Crystal; Symmetry; Case; Method; Result
β-gallium sesquioxide; -; pair made of a Mg substitutional on Ga and a Fe substitutional on Ga (Mg_Ga–Fe_Ga), charge 0, spin 2, on the Ga site with 6 O at a mean 2.00 Å and the Ga site with 6 O at a mean 2.00 Å, about C1 symmetry; r2SCAN on HSE06 geometries; "net unpaired spin on all iron atoms combined 3.43 electrons; net unpaired spin on all gallium atoms combined 0.04 electrons; net unpaired spin on all magnesium atoms combined 0.00 electrons; net unpaired spin on all oxygen atoms combined 0.52 electrons"
rutile TiO2; P42/mnm; Fe on Ti's site, charge -1, spin 5/2, about D2h symmetry; PBEsol on HSE06 geometries; "net unpaired spin on all iron atoms combined 3.95 electrons; net unpaired spin on all oxygen atoms combined 0.82 electrons; net unpaired spin on all titanium atoms combined 0.24 electrons"